Computed values

1. ReMo3S8 (Pmm2), ε_biax = +2% in the (010) plane: PBE+D3(BJ) atomic volume 17.7 Å³ per atom
2. ordered Cs0.5Rb0.5H (R-3m): RPBE atomic volume 33.4 Å³ per atom